{"formula": "zircon-type ZrSiO4", "case": "N(O)–Y(Zr), charge 0, spin 1, about Cs symmetry, nucleus: Si with 3 O at 1.58 to 1.60 Å and 1 N at 1.78 Å, 1.78 Å from the atom with the most spin", "xc": "HSE06", "net spin on the atom (in its Voronoi cell) [electrons]": 0.001, "net s spin on the atom (in its PAW sphere) [electrons]": -0.006, "net p spin on the atom (in its PAW sphere) [electrons]": -0.015, "net d spin on the atom (in its PAW sphere) [electrons]": 0.004}
{"formula": "4H-SiC", "case": "Cl(C)–Sc(Si), 4H polytype, charge -1, spin 1/2, on the hexagonal site of C and the quasi-cubic site of Si, about C1 symmetry, nucleus: C with 4 Si at 1.86 to 1.90 Å, 4.37 Å from the atom with the most spin", "xc": "r²SCAN on HSE06 geometries", "net spin on the atom (in its Voronoi cell) [electrons]": 0.013}
{"formula": "monoclinic ZrO2", "sg": "No. 14", "case": "Se(O) defect, charge -1, spin 1/2, on the O site with 3 Zr at a mean 2.09 Å, about C1 symmetry, nucleus: Zr with 7 O at 2.06 to 2.31 Å, 5.59 Å from the atom with the most spin", "xc": "PBEsol on HSE06 geometries", "net spin on the atom (in its Voronoi cell) [electrons]": 0.008}
{"formula": "monoclinic HfO2", "sg": "No. 14", "case": "Sc(Hf)–Si(Hf), charge -2, spin 1/2, about C1 symmetry, nucleus: Hf with 7 O at 2.03 to 2.25 Å, 3.44 Å from the atom with the most spin", "xc": "HSE06", "net spin on the atom (in its Voronoi cell) [electrons]": 0.009, "net p spin on the atom (in its PAW sphere) [electrons]": 0.001, "net d spin on the atom (in its PAW sphere) [electrons]": 0.010}
{"formula": "HfZrO4", "sg": "Pc", "case": "C on O's site next to Y on Hf's site, polar orthorhombic phase, Hf and Zr in alternate (001) planes, charge 0, spin 1/2, on the O site with 2 Hf and 2 Zr at a mean 2.19 Å, about C1 symmetry, nucleus: C with 1 O at 1.43 Å, 2 Zr at 2.22 to 2.25 Å, 1 Hf at 2.41 Å and 1 Y at 2.61 Å, part of the defect and with the most spin", "xc": "r²SCAN on HSE06 geometries", "remark": "this charge is never the stable one", "net spin on the atom (in its Voronoi cell) [electrons]": 0.654}
{"formula": "hexagonal La2O3", "sg": "P-3m1", "case": "F on O's site next to N on O's site, charge -1, spin 1/2, on the O site with 6 La at a mean 2.73 Å and the O site with 4 La at a mean 2.39 Å, about Cs symmetry, nucleus: La with 6 O at 2.37 to 2.97 Å and 1 N at 2.40 Å, 3.82 Å from the atom with the most spin", "xc": "HSE06", "remark": "this charge is never the stable one; the defect's images may have set the spin's place", "net spin on the atom (in its Voronoi cell) [electrons]": 0.091, "net s spin on the atom (in its PAW sphere) [electrons]": 0.001, "net p spin on the atom (in its PAW sphere) [electrons]": 0.003, "net d spin on the atom (in its PAW sphere) [electrons]": 0.036, "net f spin on the atom (in its PAW sphere) [electrons]": 0.011}
{"formula": "Ge", "case": "C(Ge)–N(Ge), at the measured lattice, charge -2, spin 1/2, about C1 symmetry, nucleus: Ge with 4 Ge at 2.46 to 2.52 Å, 5.59 Å from the atom with the most spin", "xc": "PBEsol on HSE06 geometries", "remark": "probably depends on the cell's size", "net spin on the atom (in its Voronoi cell) [electrons]": 0.022}
{"formula": "Si", "case": "Sb(Si)–Se(Si), charge 0, spin 1/2, about C3v symmetry, nucleus: Si with 4 Si at 2.34 to 2.36 Å, 5.79 Å from the atom with the most spin, mean of 3 alike", "xc": "PBEsol on HSE06 geometries", "remark": "probably depends on the cell's size", "net spin on the atom (in its Voronoi cell) [electrons]": 0.006}
{"formula": "β-Si3N4", "sg": "No. 176", "case": "Pd(Si) defect, charge -3, spin 1/2, about C1 symmetry, nucleus: Si with 4 N at 1.65 to 1.77 Å, 3.22 Å from the atom with the most spin", "xc": "DD-PBE0 on HSE06 geometries", "net spin on the atom (in its Voronoi cell) [electrons]": 0.006}
{"formula": "cubic diamond (C)", "case": "Ge(C)–v(C), charge 0, spin 1, about D3d symmetry, nucleus: C with 4 C at 1.51 to 1.56 Å, 1.51 Å from the atom with the most spin, mean of 12 alike", "xc": "r²SCAN on HSE06 geometries", "net spin on the atom (in its Voronoi cell) [electrons]": 0.006}
{"formula": "MgO", "case": "Al(Mg)–Ti(Mg), charge +1, spin 1, about C2v symmetry, nucleus: Ti with 6 O at 2.14 to 2.17 Å, part of the defect and with the most spin", "xc": "PBEsol on HSE06 geometries", "net spin on the atom (in its Voronoi cell) [electrons]": 1.557}
{"formula": "rutile TiO2", "sg": "P42/mnm", "case": "Pt on Ti's site, charge +1, spin 1/2, about C1 symmetry, nucleus: Ti with 6 O at 1.82 to 2.12 Å, 2.12 Å from the atom with the most spin", "xc": "r²SCAN on HSE06 geometries", "net spin on the atom (in its Voronoi cell) [electrons]": -0.010}
{"formula": "zinc-blende SiGe", "case": "Co(i) defect, an ordered alloy, charge +1, spin 1, about Td symmetry, nucleus: Ge with 4 Si at 2.40 Å, 4.86 Å from the atom with the most spin, mean of 4 alike", "xc": "HSE06", "net spin on the atom (in its Voronoi cell) [electrons]": -0.003, "net s spin on the atom (in its PAW sphere) [electrons]": -0.001, "net p spin on the atom (in its PAW sphere) [electrons]": -0.002}
{"formula": "alpha-Al2O3", "sg": "R-3c", "case": "Hf on Al's site next to La on Al's site, charge 0, spin 1/2, about C3 symmetry, nucleus: La with 9 O at 2.16 to 2.98 Å, part of the defect, 3.0 Å from the atom with the most spin", "xc": "PBEsol on HSE06 geometries", "net spin on the atom (in its Voronoi cell) [electrons]": 0.183}
{"formula": "cubic Y2O3", "sg": "Ia-3", "case": "N on O's site next to a vacancy of Y, charge -3, spin 1/2, on the Y site with 6 O at a mean 2.28 Å, about C1 symmetry, nucleus: Y with 5 O at 2.12 to 2.40 Å and 1 N at 2.31 Å, 2.31 Å from the atom with the most spin", "xc": "r²SCAN on HSE06 geometries", "net spin on the atom (in its Voronoi cell) [electrons]": 0.008}
{"formula": "GaAs", "case": "Au(Ga) defect, charge 0, spin 1, about C3v symmetry, nucleus: Ga with 4 As at 2.43 to 2.45 Å, 4.12 Å from the atom with the most spin, mean of 3 alike", "xc": "r²SCAN on HSE06 geometries", "remark": "the ground state is unsure; sensitive to the k-mesh", "net spin on the atom (in its Voronoi cell) [electrons]": 0.001}
{"formula": "zircon-type HfSiO4", "case": "N(O)–Ti(Hf), charge 0, spin 1/2, about Cs symmetry, nucleus: Ti with 7 O at 2.01 to 2.27 Å and 1 N at 2.06 Å, part of the defect, 2.06 Å from the atom with the most spin", "xc": "PBEsol on HSE06 geometries", "net spin on the atom (in its Voronoi cell) [electrons]": -0.016}
{"formula": "ZnO", "case": "Pt(Zn) defect, charge -1, spin 1/2, about Cs symmetry, nucleus: Pt with 3 O at 2.04 to 2.29 Å and 2 Zn at 2.67 to 2.68 Å, part of the defect and with the most spin", "xc": "DD-PBE0 on HSE06 geometries", "net spin on the atom (in its Voronoi cell) [electrons]": 0.605}
{"formula": "zinc-blende GaP", "sg": "F-43m", "case": "Ga on P's site, charge +1, spin 3/2, about Td symmetry, nucleus: P with 4 Ga at 2.36 Å, 6.68 Å from the atom with the most spin, mean of 12 alike", "xc": "HSE06", "remark": "the ground state is unsure", "net spin on the atom (in its Voronoi cell) [electrons]": 0.001}
{"formula": "alpha-quartz SiO2", "case": "Ge(Si)–Hf(Si), charge -1, spin 1/2, about C1 symmetry, nucleus: Si with 4 O at 1.59 to 1.63 Å, 3.08 Å from the atom with the most spin", "xc": "HSE06", "remark": "a lower, rearranged state exists", "net spin on the atom (in its Voronoi cell) [electrons]": 0.004, "net s spin on the atom (in its PAW sphere) [electrons]": 0.001, "net p spin on the atom (in its PAW sphere) [electrons]": 0.002, "net d spin on the atom (in its PAW sphere) [electrons]": 0.001}
{"formula": "GaN", "case": "Mn(Ga)–Sc(Ga), charge 0, spin 2, about Cs symmetry, nucleus: Sc with 4 N at 2.05 to 2.09 Å, part of the defect, 3.17 Å from the atom with the most spin", "xc": "PBEsol on HSE06 geometries", "net spin on the atom (in its Voronoi cell) [electrons]": 0.017}
{"formula": "β-Ga2O3", "case": "C(O)–Si(Ga), charge 0, spin 1/2, on the Ga site with 4 O at a mean 1.84 Å and the O site with 3 Ga at a mean 1.87 Å, about C1 symmetry, nucleus: Si with 3 O at 1.67 to 1.68 Å and 1 C at 1.77 Å, part of the defect, 1.77 Å from the atom with the most spin", "xc": "PBEsol on HSE06 geometries", "net spin on the atom (in its Voronoi cell) [electrons]": 0.031}